Simulation summary

When InTaO4 (Cmmm) (+2% uniaxial strain along [100]) is calculated with DFT (PBEsol), the lowest zone-center optical phonon frequency (negative if imaginary) is 75.42 cm⁻¹, the direction-averaged lattice contribution to the thermal conductivity at 300 K is 18.05 W/m·K and the κ_l,avg (300 K, no isotope scattering) is 18.08 W/m·K.

We ran HSE06 hybrid DFT on AuB (P3̄m1) and found that its average DOS within approximately ±0.2 eV of the Fermi level is 0.252 states/eV per atom and its Fermi-surface average of v_F is 10.71 10⁵ m/s.

We ran DFT (PBEsol) on InAlSb2 (Pmm2) and found that its lowest zone-center optical phonon frequency (negative if imaginary) is 32.60 cm⁻¹, its direction-averaged lattice contribution to the thermal conductivity at 300 K is 9.412 W/m·K and its κ_l,avg (300 K, no isotope scattering) is 9.467 W/m·K.

We ran r2SCAN+D3(BJ) on CdBe₃S₃Se (Pmm2) and found that its formation energy from the elements is -1.0 eV atom⁻¹.

We ran DFT (PBEsol) on CdZn5Te6 (P3m1) (remark: doubtful) and found that its mean high-frequency relative permittivity is 9.012 and its long-wavelength refractive index n_∞ averaged over polarisation directions is 3.002.

We ran DFT (PBEsol) on Sr₂TeF₂ (I4/mmm) (remark: doubtful: two programs disagree under PBEsol) and found that its lattice thermal conductivity in the c direction at 300 K is 2.841 W/m·K.

When SrCd₂Ag₃ (P6/mmm) is calculated with DFT (PBEsol), the atomic volume is 22 Å^3/atom.

When Ta₂Ru₂CN₃ (Pmm2) is calculated with DFT (PBEsol), the lowest zone-center optical phonon frequency (negative if imaginary) is 60.95 cm⁻¹.